We ran PBEsol ΔSCF on r2SCAN geometries on the Mg_Si-Cl_C associate in 4H-silicon carbide (4H polytype, charge +1, on the C site with 4 Si at 1.89 Å and the Si site with 4 C at 1.89 to 1.90 Å, atom: Mg with 3 C at 2.01 Å and 1 Cl at 2.33 Å, part of the defect) (remark: such values missed their lab check, which had only other elements; the frozen core may make Mg's shifts 10 to 20% too large) and found that its ΔE_B(Mg 2p) relative to Mg_Si (q = -2) is 1.64 eV.
We ran r2SCAN ΔSCF on Mg on Zr's site next to Ta on Zr's site in monoclinic ZrO2 in P21/c (charge -1, atom: Mg with 7 O at 2.01 to 2.61 Å, part of the defect) (remark: such values missed their lab check, which had only other elements; the frozen core may make Mg's shifts 10 to 20% too large) and found that its ΔE_B(Mg 2p) relative to Mg_Zr (q = -2) is 0.15 eV, its initial-state component of the Mg 2p XPS chemical shift, referenced to magnesium substituting for zirconium in the -2 charge state is 0.15 eV and its final-state contribution to the Mg 2p core-level shift relative to Mg on the Zr site in charge state -2 is 0.00 eV.
We ran r2SCAN ΔSCF on Mg on In's site next to P on In's site in zinc-blende InP in F-43m (charge +1, atom: Mg with 4 P at 2.48 to 2.63 Å, part of the defect) (remark: such values missed their lab check, which had only other elements; one k-point can split like atoms by about 0.3 eV; the frozen core may make Mg's shifts 10 to 20% too large) and found that its ΔE_B(Mg 2p) relative to Mg_In (q = -1) is 0.69 eV, its initial-state component of the Mg 2p XPS chemical shift, referenced to magnesium substituting for indium in the -1 charge state is 0.69 eV and its final-state contribution to the Mg 2p core-level shift relative to Mg on the In site in charge state -1 is 0.00 eV.
When the Mg_Sc-F_O associate in cubic scandium oxide (charge 0, on the Sc site with 6 O at 2.12 Å, atom: Mg with 5 O at 2.04 to 2.11 Å and 1 F at 2.20 Å, part of the defect) is calculated with PBEsol ΔSCF on r2SCAN geometries (remark: such values missed their lab check, which had only other elements; the frozen core may make Mg's shifts 10 to 20% too large), the ΔE_B(Mg 2p) relative to Mg_Sc (q = -1) is 0.42 eV.